Simulation summary

orthorhombic Al<sub>3</sub>Cu<sub>3</sub>MoNb (space group Pmm2), +1.2% uniaxial strain along [001] by r²SCAN => lattice constant a 3.775 Å, unit-cell parameter b 3.899 Å, unit-cell edge length c 7.760 Å, ρ 6.695 g/cm³, nearest-neighbor distance averaged over all atoms 2.619 Å, shortest center-to-vertex distance in the Al coordination polyhedron 2.536 Å
orthorhombic Hf<sub>2</sub>O<sub>5</sub>Ti (space group Cmc2<sub>1</sub>) by r²SCAN => lattice constant a 3.970 Å, unit-cell parameter b 10.51 Å, unit-cell edge length c 10.47 Å, ρ 7.370 g/cm³, nearest-neighbor distance averaged over all atoms 2.051 Å, shortest center-to-vertex distance in the Hf coordination polyhedron 2.006 Å
TaSe5 (space group Cmcm), -0.5% biaxial strain in the (100) plane by r2SCAN+D3(BJ) => lattice constant a 3.524 Å, unit-cell parameter b 13.38 Å, unit-cell edge length c 12.48 Å, ρ 6.500 g/cm³, nearest-neighbor distance averaged over all atoms 2.521 Å, shortest center-to-vertex distance in the Ta coordination polyhedron 2.606 Å
MgGeO3 (space group R3), -1.2% biaxial strain in the (0001) plane by HSE06 => lattice constant a 4.916 Å, unit-cell edge length c 26.68 Å, ρ 5.172 g/cm³, nearest-neighbor distance averaged over all atoms 1.892 Å, shortest center-to-vertex distance in the O coordination polyhedron 1.849 Å, d<sub>max</sub> from O to its first coordination shell 2.152 Å [experiment: unstrained MgGeO3 (ilmenite, R-3): density = 4.97 g/cm³]